LAK on r2SCAN geometries gives a Zn atom (bonded to 4 O; to 3 O without the defect; 3.58 Å from the defect) at an O vacancy holding one H (charge -1; as H on metal; the missing O was bonded to 2 Ga and 1 Zn; nearest metals Ga at 1.2 Å, Ga at 1.7 Å, Zn at 2.7 Å, Ga at 3.5 Å and Zn at 3.6 Å) in amorphous Ga-Zn oxide (Ga:Zn = 1:1) (remark: such values missed their lab check; a learned potential made the glass; metals trap two of the electrons) a C_Q (e²qQ/h) of ⁶⁷Zn of -26.9 MHz.
LAK on r2SCAN geometries gives a Zn atom (bonded to 4 O; 2.73 Å from the defect) at interstitial H (charge -1; as a hydroxyl; nearest metals Zn at 2.4 Å, Zn at 2.4 Å, Zn at 2.4 Å, Zn at 2.6 Å and Zn at 2.7 Å) in indium zinc oxide (amorphous, 1 In per 5 Zn) (remark: such values missed their lab check; a learned potential made the glass; metals trap two of the electrons, and in HSE06 such forms are almost never as stable as charge +1; includes a lasting rearrangement of the glass) a C_Q (e²qQ/h) of ⁶⁷Zn of -12.0 MHz.
DFT (r2SCAN) gives a Zn atom (bonded to 4 O at 1.98 to 2.07 Å) in amorphous oxide with a metal composition of In:Ga:Zn = 5:1:3 (melt-quench model no. 5, without defects) (remark: such values missed their lab check; a learned potential made the glass; the sign means little, as η is near 1) a C_Q (e²qQ/h) of ⁶⁷Zn of 17.8 MHz and a quadrupolar asymmetry parameter η_Q of 0.95.
LAK on r2SCAN geometries gives a Zn atom (bonded to 5 O; 2.56 Å from the defect) at interstitial H (charge +1; as a hydroxyl; nearest metals In at 2.4 Å, Zn at 2.4 Å, Zn at 2.5 Å, Zn at 2.6 Å and Zn at 2.7 Å) in amorphous oxide with a metal composition of In:Ga:Zn = 2:1:3 (remark: such values missed their lab check; a learned potential made the glass) a C_Q (e²qQ/h) of ⁶⁷Zn of -7.5 MHz.
DFT (r2SCAN) gives a Zn atom (bonded to 4 O; 3.58 Å from the defect) at interstitial H (charge -1; as H on metal; nearest metals Ga at 1.6 Å, Ga at 2.0 Å, Ga at 2.9 Å, In at 3.0 Å and Zn at 3.3 Å) in amorphous oxide with a metal composition of In:Ga:Zn = 1:3:6 (remark: such values missed their lab check; a learned potential made the glass; usually not the lowest form at this charge) a C_Q (e²qQ/h) of ⁶⁷Zn of 9.4 MHz and a quadrupolar asymmetry parameter η_Q of 0.55.
LAK on r2SCAN geometries gives a Zn atom (bonded to 4 O; 3.80 Å from the defect) at an O vacancy with one H 2.2 Å away (charge -1; as H on metal; the missing O was bonded to 1 In and 3 Zn; the metals nearest to the vacant site are Zn at 1.5 Å, In at 1.9 Å, Zn at 2.4 Å, Zn at 2.5 Å and Zn at 3.7 Å) in amorphous In-Ga-Zn oxide (In:Ga:Zn = 2:1:2) (remark: such values missed their lab check; a learned potential made the glass; metals trap two of the electrons, and in HSE06 such forms are almost never as stable as charge +1) a C_Q (e²qQ/h) of ⁶⁷Zn of -17.0 MHz.
HSE06 on r2SCAN geometries predicts that a Zn atom (bonded to 4 O at 1.92 to 2.09 Å) in indium zinc oxide (amorphous, 1 In per 2 Zn) (melt-quench model no. 6, without defects) (remark: such values missed their lab check; a learned potential made the glass) has a C_Q (e²qQ/h) of ⁶⁷Zn of -24.8 MHz.
DFT (r2SCAN) predicts that a Zn atom (bonded to 4 O; 3.74 Å from the defect) at an O vacancy with one H 2.1 Å away (charge -1; as H on metal; the missing O was bonded to 1 Ga and 2 Zn; the metals nearest to the vacant site are Ga at 1.4 Å, Zn at 1.7 Å, Zn at 1.7 Å, Zn at 2.9 Å and Ga at 3.2 Å) in gallium zinc oxide (amorphous, 1 Ga per 5 Zn) (remark: such values missed their lab check; a learned potential made the glass; metals trap two of the electrons, and in HSE06 such forms are almost never as stable as charge +1) has a C_Q (e²qQ/h) of ⁶⁷Zn of 31.5 MHz and a quadrupolar asymmetry parameter η_Q of 0.26.
HSE06 on r2SCAN geometries predicts that a Zn atom (bonded to 4 O; 3.31 Å from the defect) at interstitial H (charge +1; as a hydroxyl; nearest metals Ga at 2.5 Å, Zn at 2.5 Å, Zn at 2.8 Å, Ga at 3.0 Å and Zn at 3.3 Å) in amorphous Ga-Zn oxide (Ga:Zn = 1:2) (remark: such values missed their lab check; a learned potential made the glass; includes a lasting rearrangement of the glass) has a C_Q (e²qQ/h) of ⁶⁷Zn of -11.0 MHz.
DFT (r2SCAN) gives a Zn atom (bonded to 4 O; 2.86 Å from the defect) at interstitial H (charge -1; as a hydroxyl; nearest metals Zn at 2.4 Å, In at 2.6 Å, In at 2.7 Å, Ga at 2.9 Å and Zn at 2.9 Å) in amorphous oxide with a metal composition of In:Ga:Zn = 1:1:2 (remark: such values missed their lab check; a learned potential made the glass; it may ionize in a larger cell; metals trap two of the electrons, and in HSE06 such forms are almost never as stable as charge +1; includes a lasting rearrangement of the glass) a C_Q (e²qQ/h) of ⁶⁷Zn of 23.1 MHz and a quadrupolar asymmetry parameter η_Q of 0.45.
HSE06 on r2SCAN geometries predicts that a Zn atom (bonded to 4 O at 1.89 to 2.23 Å) in amorphous oxide with a metal composition of In:Ga:Zn = 1:2:1 (melt-quench model no. 6, without defects) (remark: such values missed their lab check; a learned potential made the glass) has a C_Q (e²qQ/h) of ⁶⁷Zn of 27.8 MHz.
HSE06 on r2SCAN geometries gives a Zn atom (bonded to 4 O; 2.73 Å from the defect) at an O vacancy holding one H (charge -1; as H on metal; the missing O was bonded to 2 In and 1 Zn; nearest metals Zn at 1.9 Å, In at 2.1 Å, In at 2.2 Å, Zn at 2.6 Å and Zn at 2.9 Å) in indium zinc oxide (amorphous, 1 In per 3 Zn) (remark: such values missed their lab check; a learned potential made the glass; it may ionize in a larger cell; metals trap two of the electrons, and in HSE06 such forms are almost never as stable as charge +1) a C_Q (e²qQ/h) of ⁶⁷Zn of -24.8 MHz.
DFT (r2SCAN) predicts that a Zn atom (bonded to 4 O; 2.78 Å from the defect) at interstitial H (charge -1; as a hydroxyl; nearest metals Ga at 2.5 Å, Zn at 2.6 Å, Ga at 2.7 Å, Zn at 2.8 Å and Ga at 3.0 Å) in amorphous Ga-Zn oxide (Ga:Zn = 5:1) (remark: such values missed their lab check; a learned potential made the glass; metals trap two of the electrons) has a C_Q (e²qQ/h) of ⁶⁷Zn of 44.6 MHz and a quadrupolar asymmetry parameter η_Q of 0.41.
LAK on r2SCAN geometries predicts that a Zn atom (neighbours O at 1.92, 1.95 and 1.97 Å; H at 1.81 Å; nearest metal Zn at 3.06 Å; 1.81 Å from the defect) at interstitial H (charge -1; as H on metal; nearest metals Zn at 1.8 Å, In at 1.9 Å, Zn at 2.3 Å, Zn at 2.9 Å and In at 3.5 Å) in indium zinc oxide (amorphous, 2 In per 1 Zn) (remark: such values missed their lab check; a learned potential made the glass; usually not the lowest form at this charge) has a C_Q (e²qQ/h) of ⁶⁷Zn of 27.1 MHz and a quadrupolar asymmetry parameter η_Q of 0.60.
LAK on r2SCAN geometries gives a Zn atom (bonded to 4 O; to 5 O without the defect; 3.17 Å from the defect) at interstitial H (charge +1; as a hydroxyl; nearest metals Zn at 2.4 Å, Ga at 2.4 Å, Ga at 2.5 Å, Zn at 2.6 Å and Ga at 2.7 Å) in gallium zinc oxide (amorphous, 2 Ga per 1 Zn) (remark: such values missed their lab check; a learned potential made the glass) a C_Q (e²qQ/h) of ⁶⁷Zn of 20.8 MHz.
HSE06 on r2SCAN geometries gives a Zn atom (bonded to 4 O; 3.89 Å from the defect) at an O vacancy holding one H (charge -1; as H on metal; the missing O was bonded to 2 In and 2 Zn; nearest metals In at 1.7 Å, Zn at 1.9 Å, In at 2.1 Å, Zn at 2.4 Å and Ga at 3.4 Å) in InGaZnO4 quenched into the amorphous state at 3 K ps⁻¹ (remark: such values missed their lab check; a learned potential made the glass; it may ionize in a larger cell; metals trap two of the electrons, and in HSE06 such forms are almost never as stable as charge +1) a C_Q (e²qQ/h) of ⁶⁷Zn of 12.7 MHz.
LAK on r2SCAN geometries gives a Zn atom (neighbours O at 2.02, 2.03, 2.03 and 2.17 Å; H at 1.83 Å; nearest metal Zn at 2.96 Å; 1.83 Å from the defect) at interstitial H (charge -1; as H on metal; nearest metals Zn at 1.8 Å, In at 2.0 Å, Zn at 2.6 Å, Ga at 2.8 Å and Ga at 2.9 Å) in amorphous In-Ga-Zn oxide (In:Ga:Zn = 1:3:2) (remark: such values missed their lab check; a learned potential made the glass; usually not the lowest form at this charge) a C_Q (e²qQ/h) of ⁶⁷Zn of -7.8 MHz and a quadrupolar asymmetry parameter η_Q of 0.32.
HSE06 on r2SCAN geometries predicts that a Zn atom (bonded to 4 O at 1.93 to 2.11 Å) in indium zinc oxide (amorphous, 5 In per 1 Zn) (melt-quench model no. 5, without defects) (remark: such values missed their lab check; a learned potential made the glass) has a C_Q (e²qQ/h) of ⁶⁷Zn of 14.0 MHz.
DFT (r2SCAN) predicts that a Zn atom (with a share of the trapped electrons; neighbours O at 2.00, 2.01 and 2.13 Å; nearest metal Ga at 2.45 Å; 1.63 Å from the defect) at an O vacancy (charge 0; the missing O was bonded to 2 In, 1 Ga and 1 Zn; nearest metals Zn at 1.6 Å, Ga at 1.7 Å, In at 2.4 Å, In at 2.6 Å and In at 3.5 Å) in amorphous oxide with a metal composition of In:Ga:Zn = 2:3:1 (remark: such values missed their lab check; a learned potential made the glass) has a C_Q (e²qQ/h) of ⁶⁷Zn of 22.4 MHz and a quadrupolar asymmetry parameter η_Q of 0.66.
LAK on r2SCAN geometries gives a Zn atom (bonded to 5 O; 2.47 Å from the defect) at interstitial H (charge +1; as a hydroxyl; nearest metals Zn at 2.5 Å, Zn at 2.5 Å, Zn at 2.5 Å, Zn at 2.6 Å and Zn at 2.8 Å) in amorphous oxide with a metal composition of In:Ga:Zn = 5:1:6 (remark: such values missed their lab check; a learned potential made the glass; includes a lasting rearrangement of the glass) a C_Q (e²qQ/h) of ⁶⁷Zn of 17.5 MHz.